Mn3Ir in #194 was studied in r2SCAN meta-GGA, where its average DOS within approximately ±0.2 eV of the Fermi level equals 1.080 states/eV per atom.

Within GGA-PBE, a (110)-oriented film of TiTaSi4 (about 8 Å thick (on the ordered crystal's own axes)) is found to have an average DOS within approximately ±0.2 eV of the Fermi level of 0.532 states/eV per atom.